DFT results

cubic MnCr (Pm-3m, cubic)
functional: DFT-r2SCAN
mean Cr Bader volume: 13.7 Å³
mean Mn Bader volume: 14.5 Å³